{"compound": "HfO2 (amorphous, 6.7 surface OH per nm²)", "system": "surface Hf atom (bonded to 7 O, and to Si of the adsorbate; 3.3 Å below the adsorbate-free surface's top heavy atom) beside intact adsorbed SiH2, coverage 0.84 per nm²", "method": "PBEsol ΔSCF on r²SCAN+rVV10 geometries", "remark": "its lab check passed, but had no case like this; one small patch, and a learned potential made the glass; at best metastable, as a reacted form is lower; a bond of the surface opens; less sure for a transition metal in a compound", "Hf 4f7/2 chemical shift referenced to the substrate's own Hf 4f7/2 line [eV]": -0.51}